[r²SCAN+rVV10] GeSiTe3 in No. 162: 1D u_rms(Ge) at 0 K = 0.051 Å, 1D u_rms(Si) at 0 K = 0.052 Å, 1D u_rms(Te) at 0 K = 0.042 Å
[r²SCAN] rutile magnesium fluoride in No. 136: 1D u_rms(Mg) at 0 K = 0.050 Å, 1D u_rms(F) at 0 K = 0.059 Å
[r²SCAN] BiCu6O8 in Fm-3m: 1D u_rms(Bi) at 0 K = 0.028 Å, 1D u_rms(Cu) at 0 K = 0.040 Å, 1D u_rms(O) at 0 K = 0.054 Å
[r²SCAN+U] Ba2FeGe2O7 in P-421m: 1D u_rms(Ba) at 0 K = 0.039 Å, 1D u_rms(Fe) at 0 K = 0.046 Å, 1D u_rms(Ge) at 0 K = 0.038 Å, 1D u_rms(O) at 0 K = 0.063 Å
[r²SCAN] Nb3Ga2 in No. 127: 1D u_rms(Nb) at 0 K = 0.034 Å, 1D u_rms(Ga) at 0 K = 0.036 Å
[r²SCAN+rVV10] CsCdAuS2 in No. 67: 1D u_rms(Cs) at 0 K = 0.052 Å, 1D u_rms(Cd) at 0 K = 0.049 Å, 1D u_rms(Au) at 0 K = 0.042 Å, 1D u_rms(S) at 0 K = 0.057 Å
[r²SCAN] Ba2MoO5 in No. 33: 1D u_rms(Ba) at 0 K = 0.038 Å, 1D u_rms(Mo) at 0 K = 0.034 Å, 1D u_rms(O) at 0 K = 0.063 Å
[r²SCAN] LaRu4P12 in Im-3: 1D u_rms(La) at 0 K = 0.037 Å, 1D u_rms(Ru) at 0 K = 0.030 Å, 1D u_rms(P) at 0 K = 0.043 Å